Calculated properties

ordered Hf0.5Ti0.5SSe (Pm, No. 6), 2D sheet, 2 ML by PBE (remark: doubtful) -> density of states within about 0.2 eV of the Fermi energy 0.095 states/eV per atom